Simulation summary

When CuNiPt in P3m1, trigonal is calculated with EAM (force field), the cell volume per atom is 12.7 Å³ per atom. When CMoNTi₃ in Amm2, orthorhombic is calculated with GGA-PBEsol, the cell volume per atom is 12.3 Å³ per atom. We ran SevenNet-l3i5 (machine-learned potential) on Co₂In₃Y₃ in P6̄2m, hexagonal and found that its cell volume per atom is 22.2 Å³ per atom. We ran PET-OMat-S (machine-learned potential) on LaZn2GeSb in P4/nmm and found that its cell volume per atom is 23.1 Å³ per atom. We ran PET-MAD-S 1.6 (machine-learned potential) on InScSn in Cmcm, orthorhombic and found that its cell volume per atom is 23.2 Å³ per atom. We ran GGA-PBEsol on BrCl₂Cs₃ in P6̄m2, hexagonal and found that its cell volume per atom is 42.5 Å³ per atom. When As₂AuIn₃S₂ in P4̄m2, tetragonal is calculated with DFT-LDA, the cell volume per atom is 25.2 Å³ per atom. When Au₂InLaO₄ in C2/m, monoclinic is calculated with HSE, the cell volume per atom is 17.1 Å³ per atom. When AuMn₅ in P6̄2m, hexagonal is calculated with SevenNet-l3i5 (machine-learned potential), the cell volume per atom is 15.0 Å³ per atom. When Au₆InSr₂ in Fm3̄m, cubic (at 0.5 GPa) is calculated with PET-MAD-S 1.6 (machine-learned potential), the cell volume per atom is 23.7 Å³ per atom. When Co₃Si in P6₃/mmc, hexagonal (ε_[11̄00] = -1.5%, uniaxial) is calculated with MACE-MPA-0 (machine-learned potential), the cell volume per atom is 10.6 Å³ per atom. When Au₄HfZn in C2/m, monoclinic is calculated with r²SCAN, the cell volume per atom is 17.5 Å³ per atom.